{"compound": "SrAuSn2 intermetallic", "space_group": "Cmcm", "system": "(001)-oriented surface, film thickness 9.3 Å", "method": "BLYP", "work function [eV]": 3.60}
{"compound": "YRu2CP", "space_group": "C2/c", "system": "La substituting for Y, 1 in 6", "method": "HSE06", "density of states within about 0.4 eV of the Fermi level [states/eV per atom]": 0.271}
{"compound": "titanium telluride (Ti2Te3)", "space_group": "R-3", "method": "HSE06", "density of states within about 0.4 eV of the Fermi level [states/eV per atom]": 0.500}
{"compound": "Fe7Co intermetallic", "space_group": "Fmmm", "system": "substitutional gold on the cobalt site, substituted fraction x = 1/4", "method": "r2SCAN", "remark": "doubtful: it relaxed to a cell whose proportions differ from the given one's by over 8%", "density of states within about 0.4 eV of the Fermi level [states/eV per atom]": 0.609, "spin polarisation near the Fermi level [%]": -54.40, "net spin moment of the cell [μB]": 83.34, "largest spin moment on one atom [μB]": 2.958}
{"compound": "barium indium oxide (Ba4In2O)", "space_group": "I41/amd", "system": "substitutional bismuth on the indium site, substituted fraction x = 1/8", "method": "r²SCAN+SOC", "density of states within about 0.4 eV of the Fermi level [states/eV per atom]": 0.366}
{"compound": "Nb2Ir2In intermetallic", "space_group": "P4/mbm", "system": "substitutional germanium on the indium site, substituted fraction x = 1/6", "method": "HSE06", "density of states within about 0.4 eV of the Fermi level [states/eV per atom]": 0.403}
{"compound": "Al3Ga3N5P", "space_group": "P1", "method": "HSE06", "onset of strong absorption (10 per μm) [eV]": 4.760, "reflectance at 589 nm [%]": 16.10, "refractive index at 589 nm": 2.340, "extinction coefficient at 589 nm": 0.000, "refractive index at 193 nm": 2.978, "extinction coefficient at 193 nm": 0.994}
{"compound": "AgGa2In2Li2NaS8", "space_group": "C2", "method": "r2SCAN", "hole mass (harmonic mean over directions) [m_e]": 0.715, "energy of mixing from NaLiInGaS4 and LiAgInGaS4 in the I-4 structure [meV/atom]": 2.219}
{"compound": "Hf6Ir5Rh intermetallic", "space_group": "P-1", "method": "r²SCAN+SOC", "density of states within about 0.4 eV of the Fermi level [states/eV per atom]": 0.440}
{"compound": "MgYPdAg intermetallic", "space_group": "F-43m", "system": "(110)-oriented surface, film thickness 21.6 Å", "method": "r²SCAN+D3(BJ)", "surface energy [J/m²]": 1.28}
{"compound": "strontium monofluorophosphate", "space_group": "P21/c", "method": "SevenNet-0 (machine-learned potential)", "volume [Å³ per atom]": 14.3}
{"compound": "YHfCu4 intermetallic", "space_group": "P4/mmm", "system": "(101)-oriented surface, film thickness 9.3 Å", "method": "PBEsol", "work function [eV]": 4.32}
{"compound": "As3ScTe3Y5", "space_group": "Cm", "method": "r²SCAN+D3(BJ)-ATM+SOC", "density of states within about 0.4 eV of the Fermi level [states/eV per atom]": 0.391}
{"compound": "Pt3Zn2 intermetallic", "space_group": "P4/mmm", "system": "(110)-oriented surface, film thickness 7.9 Å", "method": "PBEsol", "surface energy [J/m²]": 1.96}
{"compound": "Hf3S4Se2", "space_group": "P31m", "system": "sheet, 1 layer", "method": "HSE06+D3", "cleavage energy [J/m²]": 0.24}
{"compound": "GeOSe", "space_group": "P31", "method": "WC", "remark": "doubtful: it includes the strain energy of another functional's geometry", "energy of mixing from GeO2 and GeSe2 in the P3121 structure [meV/atom]": 66.60}
{"compound": "nickel tin antimonide (Ni2SnSb)", "space_group": "Pmmn", "system": "substitutional cadmium on the antimony site, substituted fraction x = 1/8", "method": "WC", "density of states within about 0.4 eV of the Fermi level [states/eV per atom]": 0.509}
{"compound": "BrHNa2O", "space_group": "P21/m", "method": "r2SCAN", "lattice constant a [Å]": 6.225, "lattice constant b [Å]": 3.746, "lattice constant c [Å]": 7.467}
{"compound": "AsSb5", "space_group": "Cm", "method": "r²SCAN+D4", "density of states within about 0.4 eV of the Fermi level [states/eV per atom]": 0.127}
{"compound": "magnesium cadmium oxide (Mg2CdO3)", "space_group": "Cc", "system": "neutral oxygen vacancy (site 1 of 3), vs. pure elements, 36 atoms/cell", "method": "MS1", "remark": "doubtful: it includes the strain energy of another functional's geometry", "formation energy [eV]": 3.73}
{"compound": "V2Mn3CoSi2", "space_group": "R3m", "system": "(11-20) surface, 9.9 Å film", "method": "PBEsol", "remark": "doubtful", "surface energy [J/m²]": 2.99}
{"compound": "Ti5Co7 intermetallic", "space_group": "P-3m1", "method": "MACE-MPA-0 (machine-learned potential)", "volume [Å³ per atom]": 12.9}
{"compound": "Ti2PtNiAl2", "space_group": "P-6m2", "system": "(11-20) surface, 6.5 Å film", "method": "HISS", "calculated band gap [eV]": 0.00}
{"compound": "BaPd2Ag4 intermetallic", "space_group": "I4/mmm", "system": "(100)-oriented surface, film thickness 10.5 Å", "method": "r²SCAN+SOC", "calculated band gap [eV]": 0.00}